First-principles data

- Sc2Co2Zn, slab cut parallel to the (100) plane, thickness ≈ 10 Å, indices referred to the ordered cell, Ni substituted for the outermost Co: HSE06 work function 3.64 eV
- TaWS3Se, atomically thin sheet: vdW-DF3-opt1 (remark: doubtful) work function 5.77 eV
- Sc4Zr(110) surface (space group I4/m), thickness t = 15.2 Å: r2SCAN work function 2.95 eV
- Pd5Se2(001) surface (space group C2/c), thickness t = 13.6 Å: r2SCAN work function 4.99 eV
- Ni3P(001) surface (space group Cmcm), thickness t = 16.4 Å: HISS work function 4.31 eV
- BaMnRhP2 (space group I-4m2), (100) surface, 7.8 Å film: PBEsol work function 3.89 eV
- LaIr2Ge2 (space group P4/nmm), (100) surface, 8.5 Å film: PBEsol work function 4.08 eV
- CaCo2BP (space group I4mm), (100) surface, 5.4 Å film: HSE06 work function 4.11 eV